First-principles data

In₂S₃ (indium sulphide) (space group Pbam), nanosheet, N = 2 layers by r2SCAN+D3(BJ)-ATM => conduction-band effective mass 0.27 mₑ
ScBiSb₂Se₆ (space group Cm), nanosheet, number of layers: 1 by HSE06+D3 => conduction-band effective mass 0.20 mₑ